Computed values

We ran PBEsol ΔSCF on r2SCAN+rVV10 geometries on a Zr atom (in Cl3Zr; bonded to 3 Cl, and to 3 O of the surface) of the adsorbed product of the step O-H* + ZrCl4 → O-ZrCl3* + HCl on hydroxyl-terminated hexagonal La2O3(0001) with a surface OH density of 10.0 nm⁻² (adsorbate coverage of 0.83 per nm²) (remark: its lab check passed, but had no case like this; one of several forms of this termination; the surface is metastable, as it has a lower form; its calibration, in a metal, may not carry over; the product may have lower forms; a little less sure, as it converged slowly; less sure for a transition metal in a compound) and found that its Zr 3d5/2 binding energy (referenced to the vacuum level of the adsorbate-free surface, calibrated to one measured line) is 185.09 eV.
We ran r2SCAN ΔSCF on r2SCAN+rVV10 geometries on a surface Zr atom (bonded to 6 O, and to Br of the adsorbate; 1.3 Å below the adsorbate-free surface's top heavy atom; one of 3 alike) beside reacted SiBr4 (split into Br3Si (on O and Zr) and Br (on Zr)) on clean (-111)-oriented monoclinic ZrO2 surface (adsorbate coverage of 0.75 per nm²) (remark: its lab check passed, but had no case like this; its calibration, in a metal, may not carry over; other products may be lower; less sure for a transition metal in a compound) and found that its Zr 3d5/2 binding energy (referenced to the vacuum level of the adsorbate-free surface, calibrated to one measured line) is 186.70 eV.
We ran r2SCAN ΔSCF on r2SCAN+rVV10 geometries on a Zr atom (bonded to 4 N, and to Cu of the surface) of intact adsorbed Zr(NEtMe)4 on bare (111)-oriented copper surface (adsorbate coverage of 0.67 per nm²) (remark: its lab check passed, but had no case like this; its calibration, in a metal, may not carry over; less sure for a transition metal in a compound) and found that its E_B(Zr 3d5/2) (E_F = 0, calibrated to one experimental line) is 180.52 eV.
When a Zr atom (in Cl3Zr; bonded to 3 Cl, and to 3 O of the surface) of the adsorbed product of the step O-H* + ZrCl4 → O-ZrCl3* + HCl on OH-terminated β-Ga2O3(010) with 5.8 terminal and 5.8 bridging hydroxyls per nm² (adsorbate coverage of 0.73 per nm²) is calculated with r2SCAN ΔSCF on r2SCAN+rVV10 geometries (remark: its lab check passed, but had no case like this; its calibration, in a metal, may not carry over; the product may have lower forms; less sure for a transition metal in a compound), the Zr 3d5/2 binding energy (referenced to the vacuum level of the adsorbate-free surface, calibrated to one measured line) is 187.46 eV.